Computed values

With AMSET without the carriers' screening of phonons (r²SCAN's bands fitted to HSE06's, with spin-orbit coupling), we obtain for tetragonal thallium indium selenide (TlInSe₂) (I4/mcm) a μn at 300 K from AMSET of 25 cm2/V·s, an AMSET-calculated power factor (PF) at 300 K, maximised over electron concentration of 2.1 μW/(cm K²), a thermoelectric power from AMSET for 10¹⁹ electrons/cm³ at 300 K of -202 μV K⁻¹, a zT_max (n-type, 300 K, assumed κ_lat) of 0.05, an AMSET-calculated n-type mobility at 300 K along the axis with the second-highest mobility of 24 cm2/V·s and a polar optical phonon scattering rate of electrons in the pure crystal at 300 K of 163.5 per ps. As measured, it has an electron mobility of 225 cm²/(V s).
With r²SCAN+U, we obtain for triclinic MoO(SO₄) (P-1) a magnetic moment per atom of 0.0 μB per atom.
With Boltzmann equation in r²SCAN, we obtain for rhombohedral magnesium cobaltite (MgCo₂O₄) (R3m) a proportion of κL due to wave-like phonon tunnelling at 300 K (Boltzmann equation, r2SCAN) of 0.94 % and a mean relative phonon linewidth at 300 K (BTE, r2SCAN) of 0.57 %.
Calculations on Sb8Se9S3 (P-1) with r²SCAN+rVV10 yield a formation energy from the elements of -0.3 eV atom⁻¹.
Calculations on monoclinic Ni₉O₁₄ (C2/m) with r²SCAN+U yield a formation energy from the elements of -0.9 eV atom⁻¹.
Calculations on TiV3O (P4/nmm) (compare: mixture) with DFT (LDA) yield a volume V calculated within the local density approximation (LDA) of 11.22 Å³/atom, an energy of formation ΔEf (DFT-LDA) of -1.192 eV atom⁻¹ and a maximum local magnetic moment (LDA) of 0.00 μ_B.
With DFT-r2SCAN, we obtain for orthorhombic KNa₂PO₄ (Pna2₁) a hydrostatic charge constant (dh) of 1.9 pC/N, a minimum principal converse piezoelectric coefficient d with the field along the polar axis of -6.0 pC/N, a highest piezoelectric charge constant in shear of 42.4 pC/N and a k²_max (thickness-shear mode) of 17.6 %.
Calculations on monoclinic NaLaTaVO₆ (Pc) with r²SCAN+U yield a shear modulus of 84 GPa and an elastic modulus of 215 GPa.
Calculations on the (114) surface of Mo2Tc (I4/mmm) with r²SCAN+rVV10 yield a WF of 4.2 eV.
Calculations on monoclinic CoCuAl₃ (C2/m) (spin-orbit: if heavy) with DFT-r2SCAN yield a r2SCAN resistivity of a square wire of width 8 nm at 300 K, including any spin-orbit correction of 16.8 μΩ-cm.
Calculations on a tetragonal PaTa₂B₃O₁₂(1 0 3) slab (I4₁/amd) with DFT-r2SCAN yield a specific surface energy of 0.6 J m⁻².
With r²SCAN+rVV10, we obtain for monoclinic Hg₂SiSe₄ (Pc) a volume per atom of 26 Å³/atom.
Calculations on Rb2PbGe (C2) (temperature: 300) with Boltzmann equation in r²SCAN+rVV10 yield an average κ_lat (r2SCAN+vdW, 300 K) of 0.24 W/(m·K), a lattice contribution to the thermal conductivity along the least conducting axis at 300 K, calculated by solving the BTE with the r²SCAN functional of 0.22 W/(m·K), a κL,max/κL,min at 300 K (r2SCAN, BTE) of 1.24, a mean relative phonon linewidth at 300 K (BTE, r2SCAN) of 6.66 % and a proportion of κL due to wave-like phonon tunnelling at 300 K (Boltzmann equation, r2SCAN) of 41.90 %.
Calculations on monoclinic NaAu₄Ga₂ (P2₁/c) with r²SCAN+rVV10 yield a formation energy from the elements of -0.3 eV atom⁻¹.
Calculations on triclinic Zn₅Be₄Fe₃Si₆O₂₄ (P1) with r²SCAN+U, Reuss's bound at 300 K yield a KR (300 K, r2SCAN+U) of 138.4 GPa.
With Boltzmann equation in PET-MAD, on a structure that the potential relaxed and DFT didn't, we obtain for monoclinic CsBiSb (C2/m) (temperature: 300) a relative coherence contribution to the lattice thermal conductivity at 300 K (BTE, machine-learned potential) of 15.84 %, a Γ_4ph/Γ_total of heat-carrying modes (300 K, BTE, ML potential) of 22.2 %, a phonon mean free path at 50% cumulative lattice thermal conductivity at 300 K (BTE, machine-learning potential) of 3.6 nm, an a-axis lattice thermal conductivity at 300 K (BTE, machine-learned potential) of 0.39 W/(m·K), a phononic thermal conductivity κph parallel to the crystallographic b axis at 300 K from the BTE with a machine learning potential (MLP) of 0.54 W/(m·K) and a phonon thermal conductivity along the c axis at 300 K from the BTE with an ML potential of 0.40 W/(m·K).